Calculated properties

Within PBE, perovskite calcium manganese oxide(100) surface [Pnma] (slab thickness = 10.7 Å) (remark: not the ground state) is found to have an electron affinity of 5.13 eV.
A freestanding sheet of tungsten(IV) telluride (WTe2) (at an in-plane biaxial strain of +1%) was studied in HSE06, where its electron affinity equals 3.47 eV.
Within LDA, PbCdSeTe(11-20) surface [R3m] (slab thickness = 8.5 Å) is found to have an electron affinity of 4.12 eV.
Within TPSS, the (110) surface of Cd2V2O7 [C2/m] (11.1 Å film) is found to have an electron affinity of 4.51 eV.
BaCuP(11-20) surface [P6_3/mmc] (slab thickness = 6.3 Å) was studied in PW91, where its electron affinity equals 2.47 eV.
Within r2SCAN, a (001) thin film of hafnium(IV) oxide (HfO2) (≈8 Å thick, O → Se substitution at the outermost O sites) is found to have an electron affinity of 4.83 eV.
antifluorite dirubidium sulfide(111) surface [Fm-3m] (slab thickness = 9.0 Å) was studied in HSE06@PBE, where its electron affinity equals 1.03 eV.
Within optB88-vdW, a (100) slab of cadmium metastannate (CdSnO3) [C2/m] (slab thickness = 5.8 Å) is found to have an electron affinity of 6.09 eV.